DFT results

| crystal | symmetry | system | method | remark | isotropic hyperfine coupling A_iso of the ⁷³Ge nucleus [MHz] | anisotropic ⁷³Ge hyperfine coupling constant b (A∥ = a + 2b) [MHz] |
|---|---|---|---|---|---|---|
| rutile GeO2 | P42/mnm | As on Ge's site next to interstitial H, charge +1, spin 1/2, about C1 symmetry, nucleus: Ge with 6 O at 1.85 to 1.91 Å, 3.41 Å from the atom with the most spin | DD-PBE0 on HSE06 geometries | this charge is never the stable one; the isotropic part lacks core polarization | -15.3 | -0.38 |
| Ge | - | substitutional Y, at the measured lattice, charge 0, spin 1/2, about C3v symmetry, nucleus: Ge with 4 Ge at 2.45 to 2.48 Å, 4.35 Å from the atom with the most spin, mean of 3 alike | HSE06 hybrid DFT | this charge is never the stable one; probably depends on the cell's size; sensitive to the k-mesh; the isotropic part lacks core polarization | -6.33 | -1.62 |